Calculated properties

- a free-standing (101) film of 2 cation layers cut from tetragonal (P42/nmc) ZrO2, indexed on a 3.6 × 3.6 × 5.2 Å cell, in-plane lattice relaxed, with areas as cut, bare: r2SCAN+rVV10 (remark: not checked against measurements; the film left that phase as it relaxed, and what it became depends on the search) surface excess energy per unit area relative to the parent crystal, averaged over both sides 1.048 J/m², excess energy over the monoclinic bulk crystal (space group P21/c) 804.3 meV per cation, absolute value of the vacuum-level discontinuity across the film 0.00 eV
- a free-standing (100) film of 8 cation layers cut from tetragonal (P42/nmc) HfO2, indexed on a 3.6 × 3.6 × 5.2 Å cell, 2×1 cell, bare: PBEsol on r2SCAN+rVV10 geometries (remark: not checked against measurements; the film left that phase as it relaxed, and what it became depends on the search) surface excess energy per unit area relative to the parent crystal, averaged over both sides 1.229 J/m², excess energy over the monoclinic bulk crystal (space group P21/c) 487.5 meV per cation, absolute value of the vacuum-level discontinuity across the film 0.00 eV